Simulation summary

Q: What does r²SCAN give for a silicon-on-nitrogen substitution (site 1 of 3) in InGa₃Al₂N₆ [C2] (on 1 of 18 sublattice sites)?
A: The lattice constant a is 10.31 Å, the lattice constant b is 4.619 Å, the lattice constant c is 6.435 Å, the mean distance from the doped site to its 4 nearest neighbours is 2.297 Å and the change in volume per atom is 4.199 %.

Q: What does PET-OMAD-S (machine-learned potential) give for Al substituting for Ag in Zr5AgSn3 [P63/mcm] (1 in 4)?
A: The substitution energy is -0.9 eV.

Task: estimate the r²SCAN+D3(BJ) result for a nanosheet of titanium dibromide (TiBr₂) [C2/m] (1-layer-thick film).
Answer: mean distance to the nearest neighbour 2.591 Å, height between the outermost atoms 3.784 Å, lattice constant a 3.411 Å and lattice constant b 6.165 Å

Task: estimate the LDA result for I substituting for S (site 2 of 3) in Mg2Cd2S3Se [P3m1] (1 in 12).
Answer: substitution energy 2.0 eV